First-principles data

Q: What does HSE06 give for the (112̄0) surface of hexagonal NaBeSb (P6₃/mmc) (6.2 Å film)?
A: The mean NN distance is 2.553 angstrom, the separation of the film's two opposite outermost atomic planes is 4.591 angstrom and the minimum interatomic distance is 2.254 angstrom.

Task: estimate the r²SCAN result for the (110) surface of tetragonal Ti₂W (I4/mmm) (11.3 Å film).
Answer: mean NN distance 2.625 angstrom, separation of the film's two opposite outermost atomic planes 8.928 angstrom and minimum interatomic distance 2.570 angstrom

Q: What does r²SCAN give for the (010) surface of monoclinic In₅NP₂As₂ (Cm) (4.1 Å film)?
A: The mean NN distance is 2.347 angstrom, the separation of the film's two opposite outermost atomic planes is 3.526 angstrom and the minimum interatomic distance is 2.063 angstrom.

Q: What does HSE06 give for the (100) surface of AgPbSeF (P4/nmm) (6.1 Å film)?
A: The mean NN distance is 2.532 angstrom, the separation of the film's two opposite outermost atomic planes is 4.276 angstrom and the minimum interatomic distance is 2.272 angstrom.

Task: estimate the r²SCAN result for the (112̄0) surface of hexagonal YVN₂ (P6₃/mmc) (6.1 Å film).
Answer: mean NN distance 1.989 angstrom, separation of the film's two opposite outermost atomic planes 5.296 angstrom and minimum interatomic distance 1.847 angstrom

Task: estimate the r²SCAN result for the (110) surface of AgCu3 (P4/mmm) (9.5 Å film).
Answer: mean NN distance 2.497 angstrom, separation of the film's two opposite outermost atomic planes 7.977 angstrom and minimum interatomic distance 2.410 angstrom

Task: estimate the r²SCAN result for the (110) surface of tetragonal Mg₄AgGa₅ (P4/mmm) (4.2 Å film).
Answer: mean NN distance 2.727 angstrom, separation of the film's two opposite outermost atomic planes 2.737 angstrom and minimum interatomic distance 2.565 angstrom

Q: What does r²SCAN give for the (110) surface of FeCo4Pt5 (Pmmm) (6.5 Å film)?
A: The mean NN distance is 2.600 angstrom, the separation of the film's two opposite outermost atomic planes is 4.361 angstrom and the minimum interatomic distance is 2.590 angstrom.

Task: estimate the HSE06 result for the (010) surface of orthorhombic MgHg₂SSe₂ (Cmc2₁) (7.3 Å film).
Answer: mean NN distance 2.493 angstrom, separation of the film's two opposite outermost atomic planes 5.492 angstrom and minimum interatomic distance 2.365 angstrom

Task: estimate the r²SCAN result for the (010) surface of orthorhombic Ti₅In (Amm2) (5.9 Å film) (remark: doubtful: the cells may differ in a second way, such as a distortion that only some of them made, so their differences needn't come from the stated change).
Answer: mean NN distance 2.639 angstrom, separation of the film's two opposite outermost atomic planes 4.149 angstrom and minimum interatomic distance 2.562 angstrom

Task: estimate the r²SCAN result for the (001) surface of monoclinic Hf₂TiN₂ (C2/m) (22.5 Å film).
Answer: mean NN distance 2.084 angstrom, separation of the film's two opposite outermost atomic planes 21.20 angstrom and minimum interatomic distance 1.883 angstrom

Task: estimate the r²SCAN result for the (110) surface of tetragonal MoRh₃Zn₂ (P4/mmm) (8.0 Å film).
Answer: mean NN distance 2.568 angstrom, separation of the film's two opposite outermost atomic planes 6.342 angstrom and minimum interatomic distance 2.532 angstrom

Q: What does r²SCAN give for the (101̄0) surface of hexagonal V₂ZnN (P6₃/mmc) (5.0 Å film)?
A: The mean NN distance is 2.092 angstrom, the separation of the film's two opposite outermost atomic planes is 6.185 angstrom and the minimum interatomic distance is 1.942 angstrom.

Task: estimate the PBEsol result for the (100) surface of tetragonal EuRh₂Ge₂ (I4/mmm) (4.1 Å film).
Answer: mean NN distance 2.512 angstrom, separation of the film's two opposite outermost atomic planes 2.480 angstrom and minimum interatomic distance 2.389 angstrom

Task: estimate the r²SCAN result for the (100) surface of tetragonal MgYSn₂ (I4/mmm) (9.0 Å film).
Answer: mean NN distance 3.197 angstrom, separation of the film's two opposite outermost atomic planes 7.000 angstrom and minimum interatomic distance 3.154 angstrom

Q: What does r²SCAN give for the (100) surface of NaPSe3 (P-1) (11.8 Å film)?
A: The mean NN distance is 2.331 angstrom, the separation of the film's two opposite outermost atomic planes is 10.38 angstrom and the minimum interatomic distance is 2.119 angstrom.